First-principles data

r2SCAN+rVV10//rev-vdW-DF2 predicts that Ni(PF3)3* → Ni(PF3)2* + PF3* on Al-terminated NiAl(100) (remark: this method puts whole depositions too far uphill) has a reaction energy for separately adsorbed reactants and products of -2.38 eV. rev-vdW-DF2 predicts that Mo(CO)2* → Mo(CO)* + CO* on Si-terminated Mo5Si3(110) (remark: this method puts whole depositions too far uphill) has a reaction energy for separately adsorbed reactants and products of 0.00 eV. r2SCAN+rVV10//rev-vdW-DF2 gives SiBr2I2* ⟶ SiBrI2* + Br* on the Si-terminated ZrSi2(021) surface (c < a < b) (remark: not checked against measurements) a reaction energy for separately adsorbed reactants and products of -1.89 eV. RPBE//rev-vdW-DF2 predicts that BH3* → BH2* + H* on Rh(111) with 1.3 hfac ligands per nm² preadsorbed (1.57 nm² cell, hfac: hexafluoroacetylacetonate) (remark: not checked against measurements) has a reaction energy for separately adsorbed reactants and products of -0.10 eV. optB88-vdW//rev-vdW-DF2 predicts that the reaction N2H4* → NH2NH* + H* on Ru(10-15) precovered with 1.8 (EtCp) per nm² (1.69 nm² cell) (remark: not checked against measurements) has a reaction energy for separately adsorbed reactants and products of -0.80 eV. RPBE//rev-vdW-DF2 gives the reaction Al(CH3)3* → Al(CH3)2* + CH3* on Al-terminated RuAl(100) precovered with 1.9 tmm per nm² (1.07 nm² cell, tmm: trimethylenemethane) (remark: this method puts whole depositions too far uphill) a reaction energy for separately adsorbed reactants and products of 0.20 eV. r2SCAN+rVV10 predicts that the reaction Si-O + H2S → Si-SH + H-O of one molecule with one Si-O bond in Si32P4O74 supercell representing PSG with Si/P = 8 (for one 1.63 Å Si–O bond selected for low product energy, attacked Si coordinated by 4 O, leaving O by 2 Si, Si–O–Si angle 137°) (remark: this method missed its lab check on reaction energies; the glass is a bond-switching model) has an overall reaction energy from the free gas molecule and guest-free glass to the product (negative if downhill) of 0.07 eV. r2SCAN+rVV10 predicts that the etch step *GaBr2 + HBr(g) → *GaBr2-Br + H (on 1 O) (HBr splitting its H-Br bond; once the site has reacted with 2 HBr) on bare β-Ga2O3(010) slab (cell area 1.37 nm²) (remark: not checked against measurements; other bonds change too; the surface is metastable, as it has a lower form) has an energy of reaction (infinitely separated reactants to product) of -1.96 eV.